First-principles data

We ran r2SCAN on the CrMo (110) surface (space group Pm3̄m, No. 221) (t_film = 10.5 Å) and found that its DOS within ~0.2 eV of EF is 0.837 states/eV per atom.
We ran r2SCAN on SnCuAg₂ (space group Pmmn, No. 59) and found that its DOS within ~0.2 eV of EF is 0.275 states/eV per atom.
When the VNb₂HfN₄ (112̄0) surface (space group P3m1, No. 156) (t_film = 4.4 Å) is calculated with HSE06, the DOS within ~0.2 eV of EF is 0.338 states/eV per atom.
We ran r2SCAN on a (10-10) film of ScAuSn (about 8 Å thick (on the ordered crystal's own axes), with Cu for the outermost Au) and found that its DOS within ~0.2 eV of EF is 0.565 states/eV per atom.